First-principles data

r²SCAN predicts that Ni15Hf [P4/mmm] has a hafnium site moment of -0.06 μB.
r2SCAN+U predicts that NiAgRbF6 [P312] has a silver site moment of 0.93 μB, a nickel site moment of -1.71 μB and a fluorine site moment of 0.13 μB.
r²SCAN gives RhSc2Y [Pnma] an yttrium site moment of 0.04 μB and a scandium site moment of 0.08 μB.
r2SCAN+rVV10 gives UAc2Cs2S6 [C2/m] a uranium site moment of 1.90 μB.
r2SCAN+rVV10 predicts that Rb3UPu2Se6 [C2/m] has a uranium site moment of 2.57 μB and a plutonium site moment of 4.91 μB.
r²SCAN predicts that VCu2Te3 [C2/m] has a vanadium site moment of 1.88 μB.
r²SCAN predicts that CuMnBaAs2 [I-4m2] has a barium site moment of 0.04 μB, a manganese site moment of 3.83 μB and an arsenic site moment of -0.09 μB.
r²SCAN gives IrCo [Pnma] a cobalt site moment of 1.92 μB and an iridium site moment of 0.31 μB.
r2SCAN+U gives Pt2CoK2O6 [C2/m] a cobalt site moment of 2.61 μB.
r²SCAN gives Ta2CrRu5B2 [P4/mbm] a tantalum site moment of -0.03 μB and a chromium site moment of 2.13 μB.
r²SCAN predicts that Ba5MgGa2 [I4/mcm] has a gallium site moment of 0.05 μB.
r²SCAN predicts that Co9MnTi2 [R3m] has a manganese site moment of 3.34 μB.
r²SCAN predicts that Co4YGe2 [P42/mnm] has an yttrium site moment of -0.05 μB and a cobalt site moment of 1.68 μB.
r²SCAN predicts that PdCoLa4 [C2/c] has a cobalt site moment of 0.04 μB.
r²SCAN gives Co2Mn [C2/m] a manganese site moment of 3.43 μB.
r²SCAN predicts that AlRuCrHf [F-43m] has a hafnium site moment of -0.09 μB, a chromium site moment of 3.06 μB and an aluminum site moment of -0.06 μB.
r2SCAN+U predicts that Li2MnCr2Ti2P6O24 [P-1] has a manganese site moment of -4.32 μB and a chromium site moment of 2.39 μB.
r2SCAN+U gives Ni4Pt2O9 [P-3c1] a platinum site moment of -0.09 μB.
r²SCAN gives RhScSr2O6 [Fm-3m] a rhodium site moment of 0.91 μB and an oxygen site moment of 0.13 μB.
r2SCAN+rVV10 predicts that KLiPuBr6 [P-31c] has a plutonium site moment of 4.01 μB and a bromine site moment of -0.04 μB.
r²SCAN gives Fe4CrMo [F-43m] a molybdenum site moment of -0.92 μB, a chromium site moment of 2.90 μB and an iron site moment of 2.59 μB.
r²SCAN gives Ta4Co5 [I4/mmm] a tantalum site moment of -0.07 μB.
r²SCAN predicts that Pt5MnAs [P4/mmm] has a manganese site moment of 4.20 μB.
r²SCAN predicts that Ag2Pd8Rh [C2/m] has a rhodium site moment of 1.37 μB.